First-principles data

Y(SeO$_3$)F [P2$_1$/c], for T = 600 K | r2SCAN | κ$_L$ along a in a single 100 nm grain: 1.8 W m-1 K-1 | lattice contribution to the thermal conductivity along b within one grain of size 100 nm: 1.5 W m-1 K-1 | c-axis lattice thermal conductivity of a single 100 nm grain: 1.4 W m-1 K-1
Ba2MnScTe5 [Cmc2_1], temp. 300 K | r2SCAN+rVV10 (remark: metallic, and in good metals electrons carry most of the heat; the lattice part leaves out scattering by electrons, so may be too high) | κ$_L$ along a in a single 100 nm grain: 1.3 W m-1 K-1 | lattice contribution to the thermal conductivity along b within one grain of size 100 nm: 0.37 W m-1 K-1 | c-axis lattice thermal conductivity of a single 100 nm grain: 0.60 W m-1 K-1
CaHfO$_3$ [R$\bar{3}$], mobile electrons | r2SCAN + spin-orbit coupling | max. power factor/τ (T = 300 K): 28 ×10¹⁰ W/(m K² s) | max. power factor/τ (T = 600 K): 54 ×10¹⁰ W/(m K² s) | max. power factor/τ (T = 900 K): 66 ×10¹⁰ W/(m K² s)
Cu$_2$Al$_2$TeSe$_3$ [C2] | r2SCAN | c$_V$(298 K): 0.338 kJ/(kg K)